With PW91, we obtain for the (001) surface of rock-salt YN in Fm-3m (17.2 Å film) an electron affinity χ of 3.04 eV.
With WC, we obtain for the (110) tetragonal SiSe2 surface in I-42d (film 10.6 angstroms in thickness) an electron affinity χ of 4.14 eV.
Calculations on the (110) surface of MgZnO2 in P4/mmm (4.2 Å film) with PBE+D3 yield an electron affinity χ of 3.00 eV.
With optB88-vdW, we obtain for the (010) surface of alpha-SnS in Pnma (8.0 Å film) an electron affinity χ of 4.00 eV. Experimentally, SnS (Pnma) has an electron affinity of 3.65 eV (single crystal, 300 K, XPS and IPES).
Calculations on the (11-20) rhombohedral AlGa4P2As3 surface in R3m (film 3.9 angstroms in thickness) with optB88-vdW yield an electron affinity χ of 3.85 eV.
Calculations on the (010) orthorhombic Ga3As2Sb surface in Imm2 (film 18.8 angstroms in thickness) with AM05 yield an electron affinity χ of 4.06 eV.
With DFT-HSE06, we obtain for the (100) surface of Ga3AsSb2 in I-4m2 (6.3 Å film) an electron affinity χ of 4.50 eV.
With DFT-r2SCAN, we obtain for the (001) rutile CrO2 surface (film 7.2 angstroms in thickness) an electron affinity χ of 6.34 eV.